Calculated properties

LiCu3 (space group Pmmn) by r²SCAN → average volume per atom 11.6 Å³ per atom
Ga6InO28Si8Tc (space group #1) by r²SCAN → formation energy from the elements -2.48 eV/atom
half-Heusler NiSbZn, (110) surface plane by RPBE → CO adsorption energy (RPBE) -1.19 eV
Y3Cu2Al9 (space group Immm), (121) surface by r²SCAN → surface energy γ 1.43 J/m^2
FMg10N13P4 (space group #8) by r2SCAN+rVV10 → net magnetization 0.00 μ_B/atom
Cd5O6Zn (space group #12) by r²SCAN → rigidity modulus 55 GPa, Young's modulus E 146 GPa
Cu3In2AlTe6 (space group I-42d), interstitial H by r2SCAN+rVV10, against HSE06's band edges → defect donor level below the conduction band edge 0.87 eV, acceptor energy level E_A measured from the top of the valence band 0.51 eV, trap depth of the deepest defect level, relative to the nearest band edge 0.51 eV, formation energy of H_i⁺ at the VBM 1.37 eV
B3O6Y (space group #1) by HSE → calculated band gap 6.98 eV
AlC3Ta4 MAX phase by r²SCAN → B_0 249 GPa [experiment: bulk modulus = 260 GPa]
SeTa2 (space group #129) by r2SCAN+rVV10 → energy cost of exfoliation per unit area (ΔE_exf) 34.3 meV/Å²
AlCdGaSe4 (space group #82), (102) surface plane by r2SCAN+rVV10 → surface energy γ 0.67 J/m^2
In2O5Si2 (space group #225), neutral indium-site vacancy by r²SCAN → net magnetic moment of the vacancy supercell relative to the pristine supercell 0.00 μ_B